DFT results

crystal, space group, case, functional, result
HgInGaTe₄ (mercury indium gallium telluride), "I4̄, tetragonal", "substitutional germanium on the indium site, substitution level 1/5", r2SCAN meta-GGA, lattice constant a 6.342 Å; lattice constant c 12.06 Å; mean distance from the doped site to its 4 nearest neighbours 2.730 Å; change in volume per atom -0.600 %
Pb₂ZrTiO₆ (lead zirconium titanium oxide), "I4mm, tetragonal", -, PBE0, calculated widest gap near the Fermi level 4.370 eV; calculated gap between filled and empty levels 4.370 eV